## UVC2 [Pnma, no. 62]
DFT-r2SCAN results
shortest V–C distance: 2.06 Å
shortest U–C distance: 2.38 Å

## Ba2Sr6Ag [Fm-3m, no. 225]
DFT-r2SCAN results
average volume per atom: 55.2 Å³ per atom